Computed values

[DFT-PBE] KCaCO3F (P-6m2), K-site Rb, 1/4 substitution: substitutional energy = 0.15 eV
[LAK] TiCoNiSi3 (R3m), Ti-site Sc, -1% biaxial strain in the (0001) plane (indexed on the ordered cell), 1 in 4 (remark: doubtful: it includes the strain energy of another functional's geometry): substitutional energy = 0.75 eV
[DFT (LDA)] Hf2Mn (Fd-3m), Mg substituting for Mn, 1 in 8 (remark: doubtful: it includes the strain energy of another functional's geometry): substitutional energy = 1.85 eV
[DFT (r2SCAN)] ordered Ge0.625Si0.375 (Pmm2), Ge-site Ga (next to 4 Ge), 1/20 substitution: substitutional energy = 0.12 eV
[DFT-PBEsol] TaCo2 (Fd-3m), Co-site Pt, 1/16 substitution: substitutional energy = -0.18 eV
[PET-OMat-S (machine-learned potential)] ordered Sn0.25Ge0.125Si0.625 (R3m), Si-site As (site 5 of 5), 1/20 substitution: substitutional energy = 0.12 eV
[MACE-MPA-0 (machine-learned potential)] In4SbP3 (P-43m), Ge substituting for Sb, 1 in 4: substitutional energy = 0.19 eV
[SevenNet-l3i5 (machine-learned potential)] low quartz (SiO2), O-site N, 1/18 substitution: substitutional energy = 5.41 eV